Calculations on tetragonal SrMg₈Zn₄ (space group I4/mmm, #139) with r2SCAN yield an average volume per atom of 20.8 Å3/atom. Calculations on tetragonal LaRuSn₃ (space group I4mm, #107) with r2SCAN yield an Im ε_inter at ħω = 0.5 eV of 19, an Im ε_inter at ħω = 0.75 eV of 32, an Im ε_inter at ħω = 1 eV of 21, an Im ε_inter at ħω = 1.25 eV of 28, an Im ε_inter at ħω = 1.5 eV of 33 and an Im ε_inter at ħω = 2 eV of 20. With r2SCAN, we obtain for tetragonal ThCu₄Si₃ (space group P4/mmm, #123) a thorium 6d density of states at the Fermi energy per eV per thorium atom of 0.34, a thorium 5f density of states at the Fermi energy per eV per thorium atom of 0.24, a copper 3d density of states at the Fermi energy per eV per copper atom of 0.097 and a silicon 3p density of states at the Fermi energy per eV per silicon atom of 0.26. Calculations on AgF2 (space group Immm) with r²SCAN+rVV10 yield a VB1–VB2 splitting in the spin channel of the VBM of 0.09 eV. Calculations on triclinic C₁₃H₉NO₅ (space group P-1, #2) with r²SCAN+rVV10 yield an occupation n_2p per C atom of 2.6, a carbon 2p band centre (filled states only, valence band top at zero) of -4.98 eV, an occupation n_1s per H atom of 0.7, a hydrogen 1s band centre (filled states only, valence band top at zero) of -5.31 eV, an occupation n_2p per O atom of 4.5 and an oxygen 2p band centre (filled states only, valence band top at zero) of -3.42 eV. With r2SCAN, we obtain for Ni2MnSe4 (space group C2/m) a largest sphere-integrated spin magnetisation of 3.86 Bohr magnetons. Calculations on V4InC2S (space group P-6m2) with r2SCAN yield an Im ε_inter at ħω = 3 eV of 14 and an Im ε_inter at ħω = 5 eV of 13. Calculations on triclinic C₂₂H₁₈CdN₈O₈ (space group P-1, #2) with r²SCAN+rVV10 yield an energy above the ground-state hull of 347 meV/atom, a cohesive energy of 4.98 eV per atom and a density ρ of 1.93 g/cc.